Task: estimate the LAK result for interstitial O in a stack of amorphous HfO2 between TiN(001) electrodes with 5.2 more O per nm² (1.8 Å from the electrode's outer plane at interface 2, 8.6×10¹³ per cm²) (remark: one site in one model; the defect moves or rebonds away from this site; includes a wider rearrangement of the stack; only its sign was checked against measurements).
Answer: shift of the electron barrier (positive if the effective work function rises) 0.22 eV

Task: estimate the LAK result for Mg on Hf's site in a stack of monoclinic HfO2(001) between Ti3AlC(001) electrodes (at interface 1, 2.9 Å from the electrode's outer plane, bonded to 6 O, 7.5×10¹³ per cm²) (remark: one site in one model; only its sign was checked against measurements).
Answer: shift of the electron barrier (positive if the effective work function rises) 0.30 eV

Task: estimate the HSE result for Al on N's site in a stack of amorphous HfO2 and amorphous SiO2 between TiN(001) electrodes with 1.7 more O per nm² (2.3 Å from the electrode's outer plane at interface 1 (with the amorphous HfO2), at a site bonded to 5 Ti, 8.6×10¹³ per cm²) (remark: one site in one model; the defect moves or rebonds away from this site; includes another atom's leaving its site; includes a wider rearrangement of the stack; only its sign was checked against measurements).
Answer: shift of the electron barrier (positive if the effective work function rises) -0.28 eV

Task: estimate the r²SCAN result for an O vacancy in an a-ZrO2 stack contacted on both sides by TiN(001) electrodes (2.3 Å from the outermost electrode layer at interface 2, site with 1 Ti + 3 Zr nearest neighbours, areal density 8.6×10¹³ cm⁻²) (remark: one site in one model; the defect moves or rebonds away from this site; another form of the defect shifts it differently; includes a wider rearrangement of the stack; the oxide holds a little charge at the Fermi level; only its sign was checked against measurements).
Answer: shift of the electron barrier (positive if the effective work function rises) -0.28 eV

Task: estimate the LAK result for interstitial O in a stack of orthorhombic Hf0.5Zr0.5O2 between TiN(111) electrodes with 5.6 more O per nm² (interface 2, 1.5 Å from the electrode's surface plane, 6.3×10¹³ /cm²) (remark: one site in one model; the defect moves or rebonds away from this site; the oxide holds a little charge at the Fermi level; only its sign was checked against measurements).
Answer: shift of the electron barrier (positive if the effective work function rises) 0.25 eV